| formula | system | theory | remark | distance from the attacked Si to the molecule's S [Å] |
|---|---|---|---|---|
| amorphous organosilicate dielectric (SiCOH) averaging 0.67 methyl groups per silicon atom (simulated as Si27C18O45H54) | reaction Si-CH3 + H2S → Si-SH + CH4 of one molecule with one Si-CH3 bond, product geometry after breaking one typical 1.85 Å bond that joined the target Si (neighbors: 3 O, 1 C) to the leaving C (neighbors: 3 H, 1 Si, angles to this bond 108°, 112° and 113°) | r²SCAN+rVV10 | the glass is a bond-switching model | 2.12 |
| a-SiCN:H with 39 at.% H (modeled as Si36N22C28H54) | reaction Si-H + H2S → Si-SH + H2 of one molecule with one Si-H bond, at one 1.49 Å bond picked as typical, with the attacked Si bonded to H at 1.49, N at 1.74, N at 1.75 and C at 1.88 Å, and the leaving H to 1 Si, in the product | r²SCAN+rVV10 | the glass is a bond-switching model | 2.16 |